DFT results

Calculations on rhombohedral lanthanum ferrite with r²SCAN+U (remark: has imaginary modes) yield a largest imaginary phonon frequency of -22 cm⁻¹ and a phonon cut-off frequency ν$_{max}$ of 685 cm⁻¹.
Calculations on Sr2F5 (space group Ibam) with r2SCAN (remark: has imaginary modes) yield a largest imaginary phonon frequency of -24 cm⁻¹.
With r2SCAN, we obtain for Y3VO7 (space group C2221) (remark: has imaginary modes) a largest imaginary phonon frequency of -283 cm⁻¹, a phonon cut-off frequency ν$_{max}$ of 825 cm⁻¹ and a maximum longitudinal phonon frequency at the Gamma point of 825 cm⁻¹.
With r2SCAN, we obtain for BaAgScF6 (space group P-31c) (remark: has imaginary modes) a largest imaginary phonon frequency of -29 cm⁻¹, a phonon cut-off frequency ν$_{max}$ of 537 cm⁻¹ and a maximum longitudinal phonon frequency at the Gamma point of 537 cm⁻¹.
Calculations on cubic potassium hexabromoplatinate(IV) (space group Fm$\bar{3}$m, no. 225) with r²SCAN+rVV10 (remark: has imaginary modes) yield a largest imaginary phonon frequency of -27 cm⁻¹, a phonon cut-off frequency ν$_{max}$ of 245 cm⁻¹ and a maximum longitudinal phonon frequency at the Gamma point of 244 cm⁻¹.
With r2SCAN, we obtain for SrRu(PO4)2 (space group C2/m) (remark: has imaginary modes) a largest imaginary phonon frequency of -45 cm⁻¹ and a phonon cut-off frequency ν$_{max}$ of 1184 cm⁻¹.
Calculations on the zinc nickel chromium selenide ZnNiCr$_4$Se$_8$ (space group F$\bar{4}$3m, no. 216) with r2SCAN (remark: has imaginary modes) yield a largest imaginary phonon frequency of -61 cm⁻¹.
Calculations on MnGeOSe (space group P4/nmm, no. 129) with r²SCAN+rVV10 (remark: has imaginary modes) yield a largest imaginary phonon frequency of -114 cm⁻¹, a phonon cut-off frequency ν$_{max}$ of 928 cm⁻¹ and a maximum longitudinal phonon frequency at the Gamma point of 928 cm⁻¹.
Calculations on TbIr2B2 (space group Fddd, No. 70) with r2SCAN (remark: has imaginary modes) yield a largest imaginary phonon frequency of -10 cm⁻¹ and a phonon cut-off frequency ν$_{max}$ of 836 cm⁻¹.
With r2SCAN, we obtain for N2H9InP2O8 (space group Fdd2) (remark: has imaginary modes) a largest imaginary phonon frequency of -486 cm⁻¹, a phonon cut-off frequency ν$_{max}$ of 3374 cm⁻¹ and a maximum longitudinal phonon frequency at the Gamma point of 3374 cm⁻¹.
Calculations on the sodium tungsten fluoride Na$_3$WF$_7$ (space group Cm, no. 8) with r²SCAN+U (remark: has imaginary modes) yield a largest imaginary phonon frequency of -20 cm⁻¹, a phonon cut-off frequency ν$_{max}$ of 582 cm⁻¹ and a maximum longitudinal phonon frequency at the Gamma point of 582 cm⁻¹.
Calculations on La2ZnSnO6 (space group R-3) with r2SCAN (remark: has imaginary modes) yield a largest imaginary phonon frequency of -30 cm⁻¹ and a phonon cut-off frequency ν$_{max}$ of 668 cm⁻¹.